DFT results

r²SCAN predicts that the (001) surface of Rh2MnSb (space group I4/mmm) (ending in half a plane of MnSb over 2 Rh) has a tensile surface stress averaged over directions of -0.2 N/m.
r²SCAN gives the (1 0 1) facet of Sr2Pb2EuCu3O8 (space group P4/mmm) (outermost layer a half layer of Eu, subsurface PbO) a tensile surface stress averaged over directions of 1.3 N/m.
r²SCAN predicts that the (1 1 0) facet of Ta5Nb4Fe (space group P4/mmm) (outermost layer Ta5Nb4Fe, subsurface Ta5Nb4Fe) has a tensile surface stress averaged over directions of 2.9 N/m.
r²SCAN predicts that the (0001) facet of YNi3Al9 (space group R32) (outermost layer a half layer of Al, subsurface 3 Al and 3 Ni) has a tensile surface stress averaged over directions of -0.4 N/m.
r²SCAN gives the (010) surface of AgAsSeS (space group Pm) (ending in half a plane of AsS over AgSe) a tensile surface stress averaged over directions of -0.1 N/m.
r²SCAN predicts that the (111) surface of B2 FeCo (space group Pm-3m) (ending in half a plane of Fe over Co) has a tensile surface stress averaged over directions of 1.9 N/m.
r2SCAN+rVV10 predicts that the (1 0 1) facet of Ba2HfS4 (space group I4/mmm) (outermost layer a half layer of S, subsurface Ba) has a tensile surface stress averaged over directions of -0.1 N/m.
r²SCAN predicts that the (112) surface of La2MgPd4Al3 (space group P-4m2) (ending in Al over Pd) has a tensile surface stress averaged over directions of 1.0 N/m.
r²SCAN gives the (100) surface of Ta3B2 (space group P4/mbm) (ending in Ta over B) a tensile surface stress averaged over directions of 2.9 N/m.
r2SCAN+rVV10 predicts that the (1 0 0) facet of In3Se2S2 (space group C2/m) (outermost layer S, subsurface In) has a tensile surface stress averaged over directions of 0.7 N/m.
r²SCAN gives the (1 0 -1) facet of La3BCCl3 (space group P21/m) (outermost layer Cl, subsurface Cl and La) a tensile surface stress averaged over directions of 0.6 N/m.
r²SCAN gives the (001) surface of alpha-BaZn2As2 (space group Pnma) (ending in As over Zn) a tensile surface stress averaged over directions of 1.0 N/m.
r²SCAN predicts that the (0 1 1) facet of ZnFeSnO4 (space group Imma) (outermost layer a half layer of Sn, subsurface Zn) has a tensile surface stress averaged over directions of -0.6 N/m.
r²SCAN gives the (0 0 1) facet of LaCo2Ge2 (space group I4/mmm) (outermost layer a half layer of La, subsurface Ge) a tensile surface stress averaged over directions of 0.9 N/m.
r²SCAN gives the (103) surface of PuRh2Si2 (space group I4/mmm) (ending in Rh over Si) a tensile surface stress averaged over directions of -0.1 N/m.
r2SCAN+rVV10 predicts that the (10-110) facet of PtSe (space group R-3m) (outermost layer a half layer of Se, subsurface Pt) has a tensile surface stress averaged over directions of 0.4 N/m.
r2SCAN+rVV10 predicts that the (010) surface of Ba2Bi2O2S3 (space group C2/m) (ending in S (out of Ba2Bi2O2S3) over Ba2Bi2O2S2 (out of Ba2Bi2O2S3) and Ba2Bi2O2S3) has a tensile surface stress averaged over directions of -0.3 N/m.
r²SCAN predicts that the (10-11) surface of AlB2-type TaB2 (space group P6/mmm) (ending in B over Ta) has a tensile surface stress averaged over directions of 5.6 N/m.
r²SCAN predicts that the (2 0 -1) facet of Bi5Cu4S10 (space group C2/m) (outermost layer S, subsurface Bi) has a tensile surface stress averaged over directions of 0.5 N/m.
r²SCAN predicts that the (1 1 0) facet of TaPt2 (space group Cmcm) (outermost layer Pt, subsurface Ta) has a tensile surface stress averaged over directions of 1.9 N/m.
r²SCAN predicts that the (10-10) facet of Zr2Ta3Ir (space group P63/mmc) (outermost layer Zr2Ta, subsurface 2 Ta) has a tensile surface stress averaged over directions of 2.2 N/m.
r²SCAN gives the (1 1 1) facet of cubic Laves phase PuPt2 (outermost layer a half layer of Pt, subsurface Pu) a tensile surface stress averaged over directions of 2.1 N/m.
r²SCAN predicts that the (1 1 -1) facet of Ag4P2S7 (space group C2/c) (outermost layer Ag, subsurface S) has a tensile surface stress averaged over directions of -0.4 N/m.
r²SCAN predicts that the (172) surface of Sn2IF3 (space group Cmcm) (ending in Sn0.5I0.5 (out of Sn2IF3) over Sn1.5I0.5F3 (out of Sn2IF3) and Sn2IF3) has a tensile surface stress averaged over directions of 0.0 N/m.
r²SCAN predicts that the (010) surface of Sr2GeF8 (space group C2/m) (ending in 2 F over Sr2GeF4) has a tensile surface stress averaged over directions of 0.4 N/m.
r²SCAN predicts that the (10-14) facet of Ba4Ir3TaO12 (space group R-3m) (outermost layer a half layer of Ba2O2, subsurface Ir) has a tensile surface stress averaged over directions of 0.2 N/m.
r²SCAN predicts that the (1 0 0) facet of Heusler Ni2TiIn (outermost layer a half layer of Ni, subsurface TiIn) has a tensile surface stress averaged over directions of 2.2 N/m.
r²SCAN gives the (001) surface of Ag3AuF8 (space group C222) (ending in half a plane of AgF2 over Ag) a tensile surface stress averaged over directions of -1.0 N/m.
r²SCAN predicts that the (1 1 1) facet of La3In5 (space group Cmcm) (outermost layer In, subsurface In and La) has a tensile surface stress averaged over directions of 0.5 N/m.
r²SCAN gives the (11-20) facet of 2H-GaAs (outermost layer GaAs, subsurface GaAs) a tensile surface stress averaged over directions of 0.4 N/m.
r²SCAN gives the (1 0 0) facet of Y2Au2In (space group P4/mbm) (outermost layer a half layer of In, subsurface Au) a tensile surface stress averaged over directions of 1.8 N/m.
r²SCAN predicts that the (010) surface of Y3Ag2Al3 (space group Cmcm) (ending in 2 Y over 2 Al) has a tensile surface stress averaged over directions of 0.4 N/m.